Computed values

r²SCAN+rVV10 run on In₄Se₃S₂ (space group C2/m, #12) finished: formation energy per atom = -0.6 eV atom⁻¹
r²SCAN+rVV10 run on MgZn₄O₅ (space group P3m1, #156) finished: ρ_calc = 5.17 g/cm3, decomposition energy (negative if stable) = 26 meV per atom, crystal binding energy relative to isolated atoms = 4.17 eV atom⁻¹
HSE06 run on AlGeO3 (space group P-31m) finished: hole Fermi surface complexity factor (HSE06) = 1.4, mh* in the lightest direction (HSE06) = 0.33 m₀, mh* in the heaviest direction (HSE06) = 1.61 m₀, smallest HSE06 direct gap between the top two valence bands near the band edge = 0.93 eV, assured hole Fermi surface complexity factor (HSE06) = 1.4, assured valence-band density of states effective mass at the HSE06 level = 0.90 m₀
r²SCAN, for its lowest face run on fluorite-type AuGa₂ finished: E_surf = 0.75 J/m^2, work function = 4.37 eV
r²SCAN run on La₂AgSe (space group Cmcm, #63), (1 1 1) surface finished: specific surface energy = 0.7 J/m^2
r²SCAN+rVV10 run on Ca4ZnO5 (space group R-3m), (10-110) surface, against: CdTe finished: semilocal ionization energy = 4.61 eV, electron affinity χ from a semilocal functional = 0.67 eV
r²SCAN+rVV10 run on Hg3Sb2As4 (space group C2/c), (20-1) surface (remark: perhaps lowered by a distortion) finished: specific surface energy = 0.5 J/m^2
vdW-DF-cx run on GeSb2Se4 (space group R3m) finished: formation energy per atom = -0.2 eV atom⁻¹
r²SCAN+rVV10 run on Ca₃Bi₄ (space group I4̄3d, #220) finished: magnetization M = 0.0 μB per atom
r²SCAN+rVV10 run on Y₅InTe₄ (space group Immm, #71) finished: magnetization M = 0.0 μB per atom
r²SCAN+rVV10 run on Ga₃BN₄ (space group Cm, #8), (1 0 1̄) surface finished: specific surface energy = 1.9 J/m^2
r²SCAN+DMFT at 600 K with a fixed double counting run on FeCo₆ (space group C2/m, #12), double counting: fixed, kelvin: 600 finished: DMFT magnetic-ion character of the band-edge states (lesser of the two edge values, 0 if there is no gap or a broad band defines it) = 0.00 %
r²SCAN+rVV10 run on Er₂(CN₂)NBr (space group Cmmm, #65) (remark: 4f moments left out) finished: magnetization M = 0.0 μB per atom
r²SCAN+rVV10 run on BaPd3Sn (space group Imma) finished: ρ_calc = 8.10 g/cm3, decomposition energy (negative if stable) = 56 meV per atom, crystal binding energy relative to isolated atoms = 4.42 eV atom⁻¹, total DOS at the Fermi energy = 0.44 per eV per atom
r²SCAN run on Ho₂HgO₄ (space group C2/m, #12), (0 0 1) surface (remark: 4f levels left out) finished: electron affinity χ from a semilocal functional = 3.90 eV, semilocal ionization energy = 6.62 eV
r²SCAN+U run on Ca₁₂BiFe₄Al₃Zr₈Si₄O₄₈ (space group C2, #5) finished: maximum atomic magnetic moment μ_max = 3.78 μB, net magnetization = 0.00 T, ferromagnetic stabilization energy relative to the lowest competing magnetic order = -8 meV per magnetic atom